DFT results

LDA predicts that fcc Pd (uniaxial [111] strain of -0.5%) has a calculated VBM–CBM gap of 0.0 eV. In experiments on unstrained Pd (Fm-3m), the band gap is 0 eV (a metal, no gap).

GGA-PBEsol predicts that HfW2CN2 [P3m1] (at 2 GPa) has a volume per atom of 13 Å³ per atom.